transition-state theory on optB88-vdW//r2SCAN+rVV10 gives the reaction Co(CO)3(NO) → Co(CO)2(NO)* + CO on methylated a-SiO₂ (SiOCH model) with 2.8 Si-CH₃ and 1.4 OH per nm² (lateral cell area 1.45 nm², under 10 Pa of gas) (remark: r2SCAN+rVV10 missed its lab check on sticking probabilities; one patch of a glass that a learned potential made; the slab may have a lower form) a base-10 logarithm of the per-site net rate in s⁻¹ at 150 °C, assuming no competing reactions of -9.7, a base-10 logarithm of the per-site net rate in s⁻¹ at 250 °C, assuming no competing reactions of -7.8, a base-10 logarithm of the per-site net rate in s⁻¹ at 350 °C, assuming no competing reactions of -6.4 and a base-10 logarithm of the per-site net rate in s⁻¹ at 450 °C, assuming no competing reactions of -5.4.
transition-state theory on ωB97M-V//r2SCAN+rVV10 gives the reaction O-H* + RuCpEt(CO)2 → O-Ru(C5H5)(CO)2* + C2H6 (RuCpEt(CO)2 = dicarbonyl(cyclopentadienyl)(ethyl)ruthenium) on (0001) surface of β-Si₃N₄ with 6.0 OH and 6.0 NH groups per square nanometre (lateral cell area 1.50 nm², under 10 Pa of gas) (remark: r2SCAN+rVV10 missed its lab check on sticking probabilities; the slab has a lower form) a base-10 logarithm of the per-site net rate in s⁻¹ at 150 °C, assuming no competing reactions of -8.2, a base-10 logarithm of the per-site net rate in s⁻¹ at 250 °C, assuming no competing reactions of -6.9, a base-10 logarithm of the per-site net rate in s⁻¹ at 350 °C, assuming no competing reactions of -6.0 and a base-10 logarithm of the per-site net rate in s⁻¹ at 450 °C, assuming no competing reactions of -5.3.